Calculated properties

| Compound | Functional | Remark | Dielectric film density [g/cc] | Electronic contribution to the insulator's dielectric constant |
|---|---|---|---|---|
| amorphous La0.7Ca0.3O1.35 on 4H-SiC | DFT (r2SCAN) | a learned potential made the glass | 5.060 | 3.830 |
| 4H-SiC–amorphous Ti0.6Zr0.4O1.22N0.52 interface | DFT (r2SCAN) | a learned potential made the glass | 4.483 | 6.187 |
| 4H-SiC–amorphous Si0.6Al0.4O0.4N0.93 interface | DFT (r2SCAN) | a learned potential made the glass | 2.749 | 3.464 |
| GaN–amorphous Sc0.6Y0.4O0.91N0.39 interface | DFT (r2SCAN) | a learned potential made the glass | 4.204 | 4.769 |
| GaN–amorphous Ta0.9In0.1O2.4 interface | DFT (r2SCAN) | a learned potential made the glass | 6.808 | 3.933 |
| GaN–amorphous Al2Be2O5 interface | DFT (r2SCAN) | a learned potential made the glass | 2.587 | 2.564 |
| amorphous Ta0.8Mg0.2O2.2 on Si | DFT (r2SCAN) | a learned potential made the glass; this method failed its lab check | 6.544 | 3.766 |
| GaP–amorphous La0.9Lu0.1O0.91N0.39 interface | DFT (r2SCAN) | a learned potential made the glass; this method failed its lab check | 6.116 | 4.983 |
| Si–amorphous Si0.3Zr0.7O2 interface | DFT (r2SCAN) | a learned potential made the glass; this method failed its lab check | 4.330 | 3.728 |
| InAs–amorphous Zr0.9Sc0.1O1.95 interface | DFT (r2SCAN) | a learned potential made the glass; this method failed its lab check | 5.049 | 4.449 |
| GaN–amorphous Al0.6Sm0.4O1.5 interface | DFT (r2SCAN) | a learned potential made the glass | 4.942 | 3.218 |
| GaN–amorphous Ta0.6Hf0.4O2.3 interface | DFT (r2SCAN) | a learned potential made the glass | 7.550 | 4.013 |
| GaN–amorphous Lu2Si2O7 interface | DFT (r2SCAN) | a learned potential made the glass | 5.591 | 2.824 |
| Si–amorphous Sc0.6Si0.4O1.03N0.44 interface | DFT (r2SCAN) | a learned potential made the glass; this method failed its lab check | 3.230 | 3.908 |
| 4H-SiC–amorphous Si0.6Lu0.4O1.8 interface | DFT (r2SCAN) | a learned potential made the glass | 4.801 | 2.658 |
| amorphous Y0.7B0.3O1.5 on GaN | DFT (r2SCAN) | a learned potential made the glass | 4.360 | 3.349 |
| GaN–amorphous Al0.5Si0.5O0.7N0.7 interface | DFT (r2SCAN) | a learned potential made the glass | 2.599 | 3.024 |
| single-layer WS2–amorphous Tb2O3 interface | DFT (r2SCAN) | a learned potential made the glass; this method failed its lab check | 7.695 | 3.812 |
| GaN–amorphous Y0.9Ta0.1O1.6 interface | DFT (r2SCAN) | a learned potential made the glass | 5.282 | 3.793 |
| GaN–amorphous Zr0.8Zn0.2O1.8 interface | DFT (r2SCAN) | a learned potential made the glass | 5.345 | 4.417 |
| GaN–amorphous Mg0.9Hf0.1O1.1 interface | DFT (r2SCAN) | a learned potential made the glass | 3.921 | 3.063 |
| 4H-SiC–amorphous GaYO3 interface | DFT (r2SCAN) | a learned potential made the glass | 4.961 | 3.523 |
| amorphous Al0.7Zr0.3O1.65 on 4H-SiC | DFT (r2SCAN) | a learned potential made the glass | 3.708 | 3.218 |
| GaN–amorphous Zn0.9Si0.1O1.1 interface | DFT (r2SCAN) | a learned potential made the glass | 4.844 | 3.668 |
| 4H-SiC–amorphous Hf0.5Y0.5O1.07N0.46 interface | DFT (r2SCAN) | a learned potential made the glass | 7.168 | 4.682 |
| amorphous Be2Y2O5 on GaN | DFT (r2SCAN) | a learned potential made the glass | 4.353 | 3.491 |
| amorphous Be0.6La0.4O1.2 on 4H-SiC | DFT (r2SCAN) | a learned potential made the glass | 4.898 | 3.591 |
| single-layer MoSe2–amorphous Mg0.8Si0.2O1.2 interface | DFT (r2SCAN) | a learned potential made the glass; this method failed its lab check | 2.799 | 2.654 |
| 4H-SiC–amorphous Ga0.8La0.2O1.5 interface | DFT (r2SCAN) | a learned potential made the glass | 5.166 | 3.494 |
| GaN–amorphous SnO2 interface | DFT (r2SCAN) | a learned potential made the glass | 6.070 | 4.115 |
| GaN–amorphous B0.9La0.1O1.5 interface | DFT (r2SCAN) | a learned potential made the glass | 2.353 | 2.276 |
| GaN–amorphous Ti0.4Zr0.6O2 interface | DFT (r2SCAN) | a learned potential made the glass | 4.575 | 4.676 |